When MoO2Cl2 adsorbed on a full inhibitor layer of ethanethiol (bound by EtSH + OH* → C2H5S* + H2O; 4.5 per nm²) on amorphous Al2O3 with 7.2 OH per nm² (1.11 nm² cell) is calculated with r2SCAN+rVV10 (remark: one patch of a glass that a learned potential made; the slab has a lower form), the shortest distance from the molecule's Cl to the surface's H is 2.09 angstrom, the minimum Mo(molecule)–S(inhibitor) distance is 2.78 angstrom, the precursor Mo height relative to the top of the undisturbed layer (highest heavy atom) is 0.3 angstrom and the total Bader charge of the adsorbed molecule is -0.18 e.